OH-terminated amorphous Al<sub>2</sub>O<sub>3</sub> (7.2 OH nm⁻²), C atom (bonded to 2 O and C) of intact adsorbed EtCOOH, coverage 0.90 per nm² by PBEsol ΔSCF on r2SCAN+rVV10 geometries (remark: one small patch, and a learned potential made the glass; the surface is metastable, as it has a lower form; less sure, as electrons probably drifted into a level that the hole pulls down) → C 1s BE (vs. E<sub>vac</sub> of the adsorbate-free surface, one-point calibration to experiment) 294.72 eV
NH3 adsorbed on Rh(111) precovered with 6.0 N per nm², 1.01 nm² cell by rev-vdW-DF2 (remark: this method missed its lab check on clean surfaces; the layer has a lower arrangement that the search missed) → adsorption energy, with more negative values meaning stronger binding -1.39 eV, adsorption energy relative to that on the clean surface (positive = destabilized) -0.26 eV